First-principles data

## gas-phase reaction BBr2I + HI → BBrI2 + HBr
ωB97X-D3(BJ) results
internuclear separation of the reacting B–Br bond in the first reactant: 1.89 Å
Mayer bond order of the reacting B-Br bond in the first reactant: 1.37
Hirshfeld partial charge on the B atom of the first reactant: 0.06 e
R_H–I (reacting bond in reactant 2): 1.61 Å
MBO(H–I) for the reacting bond in the second reactant: 0.99

## homogeneous gas reaction in which BBr(CH3)2 and Al(CH3)3 swap ligands to yield B(CH3)3 and Al(CH3)2Br
ωB97X-D3(BJ) results
internuclear separation of the reacting B–Br bond in the first reactant: 1.94 Å
Mayer bond order of the reacting B-Br bond in the first reactant: 1.27
Hirshfeld partial charge on the B atom of the first reactant: 0.18 e
R_Al–C (reacting bond in reactant 2): 1.96 Å
MBO(Al–C) for the reacting bond in the second reactant: 1.05
charge on the aluminum centre in the second reactant by Hirshfeld partitioning: 0.59 e